gaseous Fe(OAc)3⁺, triplet, cation of: tris(acetato)iron | ωB97X-D3(BJ) | charge on the Fe atom from Hirshfeld population analysis (HPA) 0.53 e | least positive Hirshfeld charge on one acetato ligand 0.15 e | most positive Hirshfeld charge on one acetato ligand 0.17 e | integrated spin density on the Fe atom (Hirshfeld partitioning) 2.00 | Hirshfeld spin population on each acetato ligand 0.00
gaseous FeCpMe(CO)2⁺, doublet, cation of: dicarbonyl(cyclopentadienyl)(methyl)iron | ωB97X-D3(BJ) | charge on the Fe atom from Hirshfeld population analysis (HPA) 0.17 e | Hirshfeld charge on the Cp ligand 0.44 e | charge on the methyl ligand from Hirshfeld population analysis 0.00 e | lowest carbonyl ligand Hirshfeld charge q(CO) 0.18 e | max. signed Hirshfeld charge on one CO ligand 0.20 e | integrated spin density on the Fe atom (Hirshfeld partitioning) 1.03
gaseous Fe(iPr-amd)2, name: bis(N,N'-diisopropylacetamidinato)iron | ωB97X-D3(BJ) | charge on the Fe atom from Hirshfeld population analysis (HPA) 0.36 e | Hirshfeld charge on each N,N'-diisopropylacetamidinato ligand -0.18 e | integrated spin density on the Fe atom (Hirshfeld partitioning) 3.64 | Hirshfeld spin population on each N,N'-diisopropylacetamidinato ligand 0.18